crystal & symmetry & system & functional & remark & result \\
\hline
the gas-phase dissociation Te(tBu)F → TeF + tBu & - & - & CCSD(T)//ωB97X-D3(BJ) & not checked against measurements & bond dissociation energy at 0 K 2.17 eV \\
bare NiSi(010), in the setting Pnma, whose b is the shortest axis & - & O atom (bonded to C; O-C 1.14 Å; one of 2 alike) of intact adsorbed Co(CO)3(NO), coverage 0.89 per nm² & RPBE ΔSCF on r²SCAN+rVV10 geometries & its lab check passed, but had no case like this; the thin slab distorts; the surface is metastable, as it has a lower form; partly dissociated, with a bond stretched by over 18%; a bond of the surface opens & oxygen 1s electron binding energy below the Fermi level after calibration against a single experimental peak 532.66 eV \\
gas-phase dissociative ionization e⁻ + PtMe(cod) → PtMe + cod⁺ + 2 e⁻ & - & cod: 1,5-cyclooctadiene & ωB97M-V//ωB97X-D3(BJ) & not checked against measurements & 0 K thermochemical limit for the reaction 10.57 eV \\
gaseous AsS2 & - & name: arsenic disulfide & binary-encounter-Bethe (BEB) theory on Hartree-Fock orbitals with an ωB97M-V threshold & not checked against measurements; its ionization threshold is unsure & total electron ionization (EI) cross-section maximum 10.7 Å²; electron energy at the ionization cross section maximum 59 eV \\
decomposition of surface-bound NH$_3$ to surface-bound NH$_2$ and H on Mo(110) with 1.7 coadsorbed C$_6$H$_6$ per nm² & - & surface cell area 1.75 nm² & r²SCAN+rVV10//rev-vdW-DF2 & the same calculation in rev-vdW-DF2 missed its lab check on clean surfaces' barriers; any barrier to entering the layer is left out & transition-state energy referenced to the vapor-phase reactant -0.25 eV \\
amorphous SiO$_2$ with 4.1 OH groups/nm² & - & O atom (in C8H11O2Si; bonded to C and Si; accepting an H bond from O) of the adsorbed product of the step O-H* + SiPh(OMe)3 → O-SiPh(OMe)2* + MeOH, surface concentration Γ = 0.69 nm⁻² & PBEsol ΔSCF on r²SCAN+rVV10 geometries & not checked against measurements; one small patch, and a learned potential made the glass; the surface is metastable, as it has a lower form; the product may have lower forms & core-level O 1s binding-energy shift (relative to O bonded to C and Si in gaseous SiPh(OMe)3) 0.54 eV \\
diamond cubic Si & Fd-3m & Se on Si's site next to a vacancy of Si, charge 0, spin 1, about C3v symmetry & DD-PBE0 on HSE06 geometries & such values missed their lab check; the ground state is unsure; not corrected for spin contamination & D$_{SS}$ 683 MHz; spin-spin ZFS parameter abs(E$_{SS}$) 0.00 MHz \\
ZrN & Fm-3m & Ru migration by the vacancy mechanism, on Zr's site, paired with a vacancy of Zr & PBEsol on r²SCAN geometries & not checked against measurements & impurity–vacancy binding energy (positive if attractive) 0.39 eV \\
Mo-site-doped 2H-MoSe$_2$ (P63/mmc) with an atomic ratio V/(Mo + V) of 3.12% (5.0×10²⁰ cm⁻³) & - & bulk layered crystal, periodic array of neutral dopants, at the undoped r2SCAN+rVV10 lattice, site symmetry -6m2 & r²SCAN+rVV10 & not checked against measurements & mean NN distance d$_{NN}$ of V 2.478 angstrom; distance of V from the ideal lattice position 0.00 angstrom; average nearest-neighbor distance of the replaced atom in the undoped crystal 2.530 angstrom \\
solution-phase reaction H$_2$O$_2$ + SiH(GeH$_3$)$_3$ → H$_2$O + Si(OH)(GeH$_3$)$_3$ (solvent: water) & - & undissociated species, c = 1 mol/L, pure H2O as implicit solvent only & ωB97M-V/C-PCM//B3LYP-D4 & checked against only a few measurements & free-energy change ΔG from reactants to products at 25 °C -394.5 kJ mol⁻¹ \\
gas-phase dissociative electron attachment e⁻ + MoO2Cl2(NHMe2) → MoOCl2(NHMe2)⁻ + O & - & - & PBE0-D3(BJ)//ωB97X-D3(BJ) & not checked against measurements & 0 K thermochemical limit for the reaction 4.44 eV \\
a-InGaZnO$_4$ model prepared by cooling at 270 K/ps & - & O atom (bonded to 2 In, 1 Ga and 1 Zn; 3.34 Å from the defect) at an O vacancy (charge +2; the missing O was bonded to 1 In, 2 Ga and 1 Zn; nearest metals Ga at 2.1 Å, In at 2.2 Å, Ga at 2.3 Å, Zn at 2.4 Å and Ga at 3.6 Å) & HSE06 on r²SCAN geometries & such values missed their lab check; a learned potential made the glass & nuclear quadrupole coupling constant C_Q of ¹⁷O 3.50 MHz \\
an adlayer of SiCl on Si-terminated NiSi2(111) & - & 1.15 nm² cell & RPBE//rev-vdW-DF2 & not checked against measurements; the surface itself rearranges; at best metastable in rev-vdW-DF2 & mean formation energy per adsorbate at 11.3 per nm², referenced to SiH$_4$(g), HCl(g) and H$_2$(g) 0.09 eV \\
the third intermediate in the aqueous cleavage of the Si-N bond of Si(NH2)2F-NHSiH3 (a cluster model of silicon nitride) by H3PO4 with H3O⁺ & - & 3 further explicit waters, etchant at 1 mol/L, its parts already together, associative path; at this point: adduct & ωB97M-V/SMD//B3LYP-D4 & - & Wiberg bond index of the Si–N bond to the leaving group 0.69; intrinsic atomic orbital partial charge on the central silicon atom 1.81 e; IAO atomic charge on the departing N atom -1.20 e \\
Hf adatom on free-standing graphene with a divacancy & - & - & rev-vdW-DF2 on r²SCAN+rVV10 geometries & the same calculation in r2SCAN+rVV10 missed its lab check & E$_{bind}$ at the most favourable binding site, free-atom reference, positive when bound 7.92 eV; energy at the penetration transition state, referenced to the free atom -5.79 eV; energy at the most stable site relative to an adatom on the pristine sheet -6.30 eV; transition-state energy for passing through the sheet, relative to an adatom on the pristine sheet -4.17 eV \\
polar orthorhombic (Pca21) ZrO2 with Al on 6.25% of the cation sites, Y on 6.25% of the cation sites and compensating vacancies on 3.12% of the O sites & - & stress-free, one quasi-random Zr28Al2Y2O62 cell, uniform polarization reversal through the tetragonal structure & r²SCAN+rVV10 & not checked against measurements; a more distorted form of the stress-free polar phase is lower; the tetragonal structure is distorted; the reversed state isn't stable & barrier to reach the tetragonal phase 14.8 meV per formula unit \\